When AcPdGe3 (I4mm) is calculated with r2SCAN meta-GGA, the density is 8.65 g/cc, the energy relative to competing phases is -20 meV atom⁻¹, the atomization energy per atom is 4.55 eV atom⁻¹ and the N(EF) is 0.22 per eV per atom.
When four-coordinate vacancy next to Ti in Y₂O₃ (Δμ(O) = −4 eV) is calculated with r2SCAN (Freysoldt), the thermal ionization energy of the first trapped electron is 2.24 eV, the E_relax for the first trapped electron is 1.04 eV, the effective correlation energy U_eff is 0.590 eV and the EB is 0.302 eV.
When CaGe (Pnma, orthorhombic) is calculated with r2SCAN meta-GGA, the mean atomic volume is 24.6 A^3/atom.
We ran a learned potential, on a structure that the potential relaxed and DFT didn't on OsBe2Si (F-43m) and found that its volume of the MLFF-optimized structure without DFT optimization is 10.85 A^3/atom, its E_f (MLIP energy and geometry, not DFT-relaxed) is 0.067 eV atom⁻¹ and its MLIP energy above competing phases (MLIP-relaxed structure, no DFT relaxation) is 467 meV atom⁻¹.